{"compound": "K2Ti2O5", "space_group": "C2/m", "method": "SCAN+rVV10", "formation energy [eV/atom]": -3.01}
{"compound": "NbNiAs", "space_group": "P-62m", "method": "DFT (r2SCAN)", "formation energy [eV/atom]": -0.53}
{"compound": "Al3Mg4Rh8Si", "space_group": "Pm-3m, no. 221", "method": "hybrid DFT (HSE06)", "remark": "doubtful: it includes the strain energy of another functional's geometry", "formation energy [eV/atom]": -1.07}
{"compound": "AgIr6Rh", "space_group": "P4/mmm, no. 123", "method": "r²SCAN-L", "formation energy [eV/atom]": 0.20}
{"compound": "Be3Cd3SeTe5", "space_group": "P3m1, no. 156", "method": "DFT (PBEsol)", "formation energy [eV/atom]": -0.33}
{"compound": "Co4NbSc", "space_group": "F-43m, no. 216", "method": "MACE-MPA-0 (machine-learned potential)", "formation energy [eV/atom]": -0.22}
{"compound": "Hf2CAs", "space_group": "P63/mmc", "method": "vdW-DF-cx", "formation energy [eV/atom]": -1.06}
{"compound": "MgCd3SeTe3", "space_group": "P3m1", "method": "DFT (LDA)", "formation energy [eV/atom]": -0.50}